PBE predicts that Sn substituting for In in InVO4 (Cmcm) (16.7% Sn) has a largest spin moment on one atom of 0.240 μB.
PBE gives a neutral Ti vacancy in Zn2TiO4 (P4122) (28-atom cell) a largest spin moment on one atom of 0.582 μB.